{"formula": "PtCOCl2", "sg": "P42/m", "xc": "r²SCAN+rVV10", "energy spacing of the two uppermost valence bands [eV]": 0.08}